Computed values

- LaCoGe2Si (I4mm): WC computed band gap 0.00 eV
- CeSnO4 (P4/mmm), m/n superlattice, m = 1, n = 1: RPA@r2SCAN formation energy -2.54 eV/atom
- NiPtSi (P4/nmm): r²SCAN density 12.33 g/cm³, mean distance to the nearest neighbour 2.323 Å, lattice constant a 3.555 Å, lattice constant c 6.007 Å, mean distance from Pt to its 13 nearest neighbours 2.776 Å
- Ag4Au2InSn (P3m1), 2 + 2 superlattice: DFT-LDA volume 18.1 Å³/atom
- MgP2 (I4122): RPA@r2SCAN formation energy -0.49 eV/atom
- Al2Ga2N2PAs (Amm2), m/n superlattice, m = 1, n = 1: MS1 (remark: doubtful) refractive index at 193 nm 2.385
- CoInSn (P4/mbm), m/n superlattice, m = 1, n = 1: TASK density of states within about 0.4 eV of the Fermi level 0.661 states/eV per atom
- Hf3Ti3Te4Se2 (R32), m/n superlattice, m = 2, n = 2: optB88-vdW (remark: doubtful: it includes the strain energy of another functional's geometry) formation energy -0.73 eV/atom